Crystal; Symmetry; Case; Functional; Remark; Result
Ir2SnB; P-62m; -; r2SCAN; -; "mass density 14.21 g cm⁻³; formation energy with respect to competing phases 48 meV atom⁻¹; atomisation energy per atom 6.14 eV per atom; density of states at the Fermi energy 0.24 per eV per atom"
CoNiGa2; Fm-3m; -; r2SCAN; -; "mass density 8.94 g cm⁻³; formation energy with respect to competing phases 34 meV atom⁻¹; atomisation energy per atom 4.03 eV per atom; density of states at the Fermi energy 0.23 per eV per atom"
La10Al2N5; P4/mmm; -; PBEsol; -; heat of formation -0.9 eV per atom
Be2AuAlTe4; I-42m; H in an interstitial position (H_i); the study of a defect (r2SCAN, against HSE06's band edges); -; E_form (mid-gap Fermi level, growth conditions favoring the defect) 1.42 eV
Sr8Ti7SiO24; R-3; (10-14) surface plane; r2SCAN; may be polar; E_surf 1.4 J/m2
AcZrO2N; Pnma; -; PBEsol; -; heat of formation -2.8 eV per atom
ordered CdTe0.75S0.25; R3m; (11-23) surface plane; r2SCAN+rVV10; -; E_surf 0.5 J/m2
Zr2N2Te; P63/mmc; -; r2SCAN+rVV10; -; compression modulus 145 GPa
Sc2Ru3Si; P63/mmc; -; r2SCAN; -; "mass density 7.37 g cm⁻³; formation energy with respect to competing phases 69 meV atom⁻¹; atomisation energy per atom 5.88 eV per atom; density of states at the Fermi energy 0.65 per eV per atom"
CoSi3P4; I-42m; -; r2SCAN; -; magnetic moment per atom 0.1 Bohr magnetons per atom
Tl3YO6; Ia-3; -; r2SCAN; -; compression modulus 125 GPa
Ti11Mo5N15; P4mm; neutral N-site vacancy (VN), N-rich growth conditions; PBEsol; -; defect formation energy 0.4 eV